{"compound": "PdTiO4 (palladium titanium oxide)", "space_group": "Cmmm", "system": "for T = 300 K", "method": "r2SCAN", "ω at 50% κph accumulation [1/cm]": 119, "ω at 90% κph accumulation [1/cm]": 272}
{"compound": "Fe2BP3O12", "space_group": "P63/m", "system": "at 300 K", "method": "r2SCAN+U", "ω at 50% κph accumulation [1/cm]": 63, "ω at 90% κph accumulation [1/cm]": 137}
{"compound": "BiTaO4 (bismuth tantalum oxide)", "space_group": "P-1", "system": "for T = 300 K", "method": "r2SCAN", "ω at 50% κph accumulation [1/cm]": 48, "ω at 90% κph accumulation [1/cm]": 311}
{"compound": "Ba2SrCaS4", "space_group": "P2/m", "system": "at 300 K", "method": "r2SCAN+rVV10", "ω at 50% κph accumulation [1/cm]": 41, "ω at 90% κph accumulation [1/cm]": 106}